r²SCAN+rVV10 predicts that the (101) surface of magnesium indium tin arsenide MgIn₂SnAs₄ (space group I-42m, #121) (outermost layer a half-occupied layer of Mg, subsurface As) has a surface formation energy of 0.96 J m-2. r2SCAN gives the (100) surface of AuSn intermetallic (space group Pnma, #62) (outermost layer Au, subsurface Sn) a surface formation energy of 0.69 J m-2. r2SCAN predicts that the (100) surface of calcium niobium oxide CaNbO₄ (space group P-1, #2) (outermost layer O, subsurface O and Ca) has a surface formation energy of 0.92 J m-2. r2SCAN predicts that the (101) surface of BaPd2As2 (space group P4/mmm) (ending in half a plane of Pd over As) has a surface formation energy of 0.79 J m-2. r2SCAN gives the (0001) surface of Ca₃Ag₂Al₇ intermetallic (space group R-3m, #166) (outermost layer a half-occupied layer of Al, subsurface Ca) a surface formation energy of 1.00 J m-2. r2SCAN predicts that the (10-1) surface of strontium lanthanum rhodium oxide SrLa₂RhO₆ (space group P2₁/c, #14) (outermost layer O, subsurface O, O and La) has a surface formation energy of 1.01 J m-2. r2SCAN gives the (100) surface of YSi (yttrium monosilicide) (space group Pnma, #62) (outermost layer Y, subsurface Si) a surface formation energy of 1.77 J m-2. r²SCAN+rVV10 gives the (101) surface of K₂SeBr₆ (potassium hexabromoselenate) (space group P4/mnc, #128) (outermost layer Br, subsurface KBr) a surface formation energy of 0.16 J m-2. r2SCAN predicts that the (100) surface of Cu₂Te₂O₅Cl₂ (space group P-4, #81) (outermost layer a half-occupied layer of O, subsurface Cl) has a surface formation energy of 0.35 J m-2. r2SCAN gives the (010) surface of lanthanum gallium nitride La₂GaN₃ (space group C2/c, #15) (outermost layer 2 La, subsurface 2 N) a surface formation energy of 1.09 J m-2. r2SCAN predicts that the (100) surface of copper gallium tin sulfide CuGaSnS₄ (space group I-4, #82) (outermost layer a half-occupied layer of S, subsurface a half-occupied layer of S and CuGaSn) has a surface formation energy of 0.59 J m-2. r2SCAN predicts that the (001) surface of lithium beryllium arsenide LiBeAs (space group P4/nmm, #129) (outermost layer Li, subsurface As) has a surface formation energy of 0.37 J m-2.